r²SCAN+rVV10 predicts that TiP2S6 (111) (Fdd2, #43) (remark: may be polar) has a surface formation energy of 0.29 J/m2. DFT (r2SCAN) gives enargite-type Cu3PS4 a formation energy of -0.38 eV/atom. the filling of voids (a learned potential's choice of filling) gives Pd (Fm-3m, #225) (element: N) an inserted N per f.u. of 1. DFT (r2SCAN) gives YPd15Sn4 (P4/mmm) a magnetization M of 0.00 μB/atom. DFT (r2SCAN) predicts that Ca5P8 (C2/m, #12) has a formation energy of -1.08 eV/atom. hybrid DFT (HSE06) gives ZnCa2O3 (Cmc21, #36) a calculated E_g (direct) of 4.20 eV. r²SCAN+U predicts that Ni5GeO10B2 (Pmc21, #26) has a modulus of elasticity in shear of 79 GPa and a Young's modulus of 206 GPa. r²SCAN+rVV10 predicts that Sr2SnO8H8 (P21/c, #14) has a magnetization M of 0.00 μB/atom.